Formula & Symmetry & Case & Theory & Remark & Calculated band gap [eV] & expt. \\
\hline
Cd2SeTe & P3m1 & - & AK13 & - & 1.48 & - \\
Hf2Ir5Mn & Amm2 & - & PBEsol & - & 0.00 & - \\
In2Al2As3Sb & R3m & - & OFR2 & - & 0.00 & - \\
Sc$_5$Ru$_4$Ga & #123 & - & PBEsol & - & 0.00 & - \\
Ti3MoSi4C8 & R3m & at 6 GPa & LDA & - & 0.00 & - \\
AlB2-type ZrB$_2$ & #191 & - & HSEsol & - & 0.00 & - \\
Y$_5$HfZn$_6$ & #71 & - & PBEsol & - & 0.00 & - \\
SrHOI & #186 & - & ωB97X & - & 8.80 & - \\
SbGaO2Se & P4mm & - & PBEsol+D3(BJ) & - & 0.41 & - \\
ordered Hf$_{0.5}$Zr$_{0.5}$V$_3$Ge$_2$ & #38 & constrained to the HfZrTi$_6$Ge$_4$ lattice & r2SCAN & - & 0.00 & - \\
HfAgGe2 & P4/nmm & - & HSE03 & - & 0.00 & - \\
Ga$_2$TeSe$_4$ & #87 & uniaxial strain ∥ [001]: -1% & LDA & - & 1.31 & - \\
Mg3Hg2Se2Te3 & Imm2 & - & DD-r2SCANH & - & 1.60 & - \\
As$_4$Te$_3$ & #166 & (0001)-plane biaxial strain: +1.6% & HSE06 & - & 0.00 & - \\
KPdF$_6$ & #166 & - & PBEsol & - & 0.00 & - \\
LaAu$_6$Si$_2$ & #123 & (001)-plane biaxial strain: -0.8% & HSE06 & - & 0.00 & - \\
TlGeBiI$_6$ & #149 & - & r2SCAN+D3(BJ) & - & 2.10 & - \\
Zr$_2$FeIr$_2$CoAl$_2$ & #115 & constrained to the Ti$_2$FeIr$_2$CoAl$_2$ lattice & PBEsol+DMFT & - & 0.00 & - \\
TlPbCl3 & Pnma & on the lattice of TlPbBr3 & HSE06 & doubtful: a control may not isolate what it is meant to, or may not be quite as described & 4.11 & - \\
V2MoWS8 & Pmm2 & on the lattice of Ta2MoWS8 & rVV10 & - & 0.00 & - \\
Na$_2$NiH$_4$ & #139 & - & PBEsol+SOC & - & 0.00 & - \\
LiSc$_2$BiO$_6$ & #146 & R3 ordered phase, 100% dissimilar pairs & LDA & - & 2.24 & - \\
SrPtGa2Ge & I4mm & at 10 GPa & PBEsol & - & 0.00 & - \\
Cu$_3$AsS$_2$Se$_2$ & #42 & (100)-plane biaxial strain: +1.6% & HSE06 & - & 0.00 & - \\
LiAgAl2Sn2Se8 & Imm2 & +1% uniaxial strain along [001] & HSE06 & - & 0.83 & - \\
Au$_2$ZnSiSeTe$_3$ & #1 & - & HSE06 & - & 1.24 & - \\
Rb$_2$PdH$_6$ & #225 & +1% biaxial strain in (001), no Poisson relaxation & GW (G₀W₀@r2SCAN) & - & 6.19 & - \\
γ-Nb4N3 & I4/mmm & +1.5% uniaxial strain along [110] & PBEsol+DMFT & - & 0.00 & unstrained Nb4N3 (tetragonal, I4/mmm): band gap 0 eV (a metal, no gap) \\
C6H10Br2HgN2S4 & P-1 & at 6 GPa & DD-PBE0 & - & 4.31 & - \\
MgMnSe$_2$ & #115 & at a pressure of 1.5 GPa & TPSSh & - & 1.95 & - \\
W$_2$AlC & #194 & - & HSE06 & - & 0.00 & - \\
3R-Lu$_2$CCl$_2$ & - & uniaxial strain ∥ [1-100]: -2% & PBEsol+D3(BJ) & - & 0.63 & - \\